SCAN+rVV10 gives Rb3NbO4 in I-42m (+4.5% biaxial strain in the (100) plane, other dimensions held) an electron effective mass m* of 0.61 m_e.
HSE06+D3(BJ) predicts that C5H4Br2OS2 in No. 15 (at 2 GPa) has an electron effective mass m* of 0.98 m_e.
PBEsol gives strontium lanthanum gallate in No. 107 (on the lattice of SrLaAlO4) an electron effective mass m* of 0.62 m_e.
PBEsol predicts that CsFeF6 in No. 166 (remark: doubtful: two programs disagree under PBEsol) has an electron effective mass m* of 5.07 m_e.
r2SCAN gives Li2SrGeS3Se in No. 8 (on the lattice of Li2BaGeS3Se) an electron effective mass m* of 0.46 m_e.
r2SCAN+D3(BJ) predicts that antimony(V) chloride in No. 194 (at 1 GPa) has an electron effective mass m* of 0.38 m_e.
SCAN predicts that BeGePSb in No. 9 has an electron effective mass m* of 0.30 m_e.
PBEsol gives CdH2F4 in No. 70 an electron effective mass m* of 0.48 m_e.
r2SCAN+D3(BJ) predicts that InSbSSe2 in P3m1 (-1% uniaxial strain along [11-20]) has an electron effective mass m* of 0.18 m_e.
optB88-vdW predicts that C7H5P in No. 7 (on the lattice of C7H5As) has an electron effective mass m* of 2.66 m_e.
PBEsol predicts that Ga2Al4P3As3 in No. 6 (-0.5% biaxial strain in the (001) plane) has an electron effective mass m* of 0.33 m_e.
GFN1-xTB (tight binding) gives zirconium trisulphide in No. 11 (+2.25% shear strain between [001] and [010]) (remark: doubtful: it relaxed to a cell whose proportions differ from the given one's by over 8%) an electron effective mass m* of 0.88 m_e.